TaNbAl6 (space group C2/m), neutral Ta-on-Al antisite (next to 8 Al, 2 Nb and 2 Ta), 24-atom cell | AM05 | density of states within about 0.4 eV of the Fermi level 0.293 states/eV per atom
AgCo3 (space group Pm-3m, no. 221) | r2SCAN | density of states within about 0.4 eV of the Fermi level 0.776 states/eV per atom | spin polarisation near the Fermi level -67.34 % | largest spin moment on one atom 2.017 μB
Al2La2I (space group P63/mmc, no. 194), neutral vacant iodine site, 40 atoms per supercell | r2SCAN+D3(BJ)-ATM | density of states within about 0.4 eV of the Fermi level 0.480 states/eV per atom
A15 GaNb3 (space group Pm-3n, no. 223), aluminum substituting for gallium, doped with 25% aluminum | r2SCAN | density of states within about 0.4 eV of the Fermi level 1.200 states/eV per atom
Hf4C3N (space group Pm-3m, no. 221), phosphorus substituting for carbon, 1-in-12 replacement | PBEsol | density of states within about 0.4 eV of the Fermi level 0.200 states/eV per atom
ordered SnSSe0.5Te0.5 (space group P3m1, no. 156), neutral selenium antisite on the sulfur site (site 1 of 4), 36 atoms per supercell | optB88-vdW | density of states within about 0.4 eV of the Fermi level 0.287 states/eV per atom
Ni4PtCo2Fe (space group P-4m2, no. 115), neutral platinum antisite on the iron site, 32 atoms per supercell | PBEsol | density of states within about 0.4 eV of the Fermi level 1.170 states/eV per atom | spin polarisation near the Fermi level -52.32 % | net spin moment of the cell 33.5 μB | largest spin moment on one atom 2.704 μB
HfMo2 (space group Fd-3m) | WC | density of states within about 0.4 eV of the Fermi level 0.588 states/eV per atom
TiVP2Te6 (space group C2), Se substituting for P, 25% Se | LDA | density of states within about 0.4 eV of the Fermi level 0.672 states/eV per atom | spin polarisation near the Fermi level 29.00 % | net spin moment of the cell 3.657 μB | largest spin moment on one atom 1.746 μB
Al2CuAg (space group P2/m, no. 10), germanium substituting for aluminum (next to 2 Ag, 6 Al and 4 Cu), +2.4% biaxial strain in the (001) plane (indexed on the ordered cell), 25% Ge doping | PBEsol | density of states within about 0.4 eV of the Fermi level 0.341 states/eV per atom
Cu2Ir (space group P-3m1, no. 164), neutral interstitial hydrogen atom, in-plane biaxial strain of -1.5%, (0001) orientation (pseudocubic {111}), 27-atom simulation cell | PBE | density of states within about 0.4 eV of the Fermi level 0.633 states/eV per atom
Ti2AgLi (space group P4mm), Hf substituting for Ti (next to 4 Li and 8 Ti), 25% Hf | r2SCAN+D3(BJ)-ATM+SOC | density of states within about 0.4 eV of the Fermi level 0.513 states/eV per atom
ordered Ta0.5Nb1.5VN3 (space group P3m1, no. 156), tungsten substituting for niobium (site 2 of 3), doped with 16.7% tungsten | r2SCAN | density of states within about 0.4 eV of the Fermi level 0.185 states/eV per atom
InBP2 (space group R3m, no. 160), neutral vacant boron site, 28 atoms per supercell | PBEsol (remark: doubtful: the average over energy may be far from the value at the Fermi level itself, and can even change the other way) | density of states within about 0.4 eV of the Fermi level 0.143 states/eV per atom
TaMo (space group R-3m), neutral Mo vacancy (next to 6 Mo and 2 Ta), 32-atom cell | r2SCAN | density of states within about 0.4 eV of the Fermi level 0.822 states/eV per atom
Pd2Ni2SiGe3 (space group Pm), As substituting for Si, 1 in 4 | r2SCAN | density of states within about 0.4 eV of the Fermi level 0.337 states/eV per atom
SnGeCSi5 (space group Amm2, no. 38) | PBEsol (remark: doubtful: the average over energy may be far from the value at the Fermi level itself, and can even change the other way) | density of states within about 0.4 eV of the Fermi level 0.270 states/eV per atom
PtSrSb (space group P-6m2, no. 187), neutral antimony antisite on the platinum site, 24-atom supercell, +0.75% in-plane biaxial strain, (0001)-oriented in the ordered crystal's frame | r2SCAN | density of states within about 0.4 eV of the Fermi level 0.396 states/eV per atom
ordered Ta0.25Nb0.75N (space group P-6m2, no. 187), hafnium substituting for niobium, 1-in-9 replacement | PBE (remark: doubtful) | density of states within about 0.4 eV of the Fermi level 0.201 states/eV per atom
CuPtAsS2 (space group Cmc21, no. 36) | revPBE | density of states within about 0.4 eV of the Fermi level 0.198 states/eV per atom
SnNbS2 (space group P63/mmc, no. 194), indium substituting for tin, 1-in-8 replacement | r2SCAN | density of states within about 0.4 eV of the Fermi level 0.367 states/eV per atom
NbMoS4 (space group P-3m1), As substituting for S (site 2 of 4), 4.17% As | r2SCAN+D3(BJ) | density of states within about 0.4 eV of the Fermi level 0.372 states/eV per atom
Si4CSn3 (space group Pmm2, no. 25) | PBE | density of states within about 0.4 eV of the Fermi level 0.135 states/eV per atom
AlPd4RuI2 (space group I4/mmm, no. 139), neutral vacant aluminum site, 32 atoms per supercell | PBE | density of states within about 0.4 eV of the Fermi level 0.876 states/eV per atom
Nb2C (space group P-3m1), B substituting for C, 1 in 9 | PBE | density of states within about 0.4 eV of the Fermi level 0.537 states/eV per atom
cubic perovskite CrSrO3 (space group Pm-3m, no. 221), neutral vacant strontium site, 40 atoms per supercell | PBE (remark: doubtful) | density of states within about 0.4 eV of the Fermi level 0.568 states/eV per atom | spin polarisation near the Fermi level 0.47 %
SrFe2As2 (space group I4/mmm) | r2SCAN+rVV10 (remark: doubtful) | density of states within about 0.4 eV of the Fermi level 0.681 states/eV per atom
TiSSe, neutral vacant selenium site in a sheet, 36 atoms per supercell | r2SCAN (remark: doubtful) | density of states within about 0.4 eV of the Fermi level 0.267 states/eV per atom | spin polarisation near the Fermi level 35.90 %
PtTiSe2Te2 (space group P-3m1, no. 164), bromine substituting for tellurium, doped with 12.5% bromine | LDA | density of states within about 0.4 eV of the Fermi level 0.646 states/eV per atom | spin polarisation near the Fermi level 9.28 % | net spin moment of the cell 0.604 μB | largest spin moment on one atom 0.165 μB
AlTi (space group P-3m1, no. 164), niobium substituting for titanium, 1-in-18 replacement | PBE | density of states within about 0.4 eV of the Fermi level 0.823 states/eV per atom
ordered Hf1.5Zr0.5CN (space group Pmm2, no. 25) | LDA | density of states within about 0.4 eV of the Fermi level 0.203 states/eV per atom
GeSi8C3 (space group P3m1, no. 156), phosphorus substituting for carbon (site 3 of 3), 1-in-9 replacement | revPBE+D3(BJ) | density of states within about 0.4 eV of the Fermi level 0.198 states/eV per atom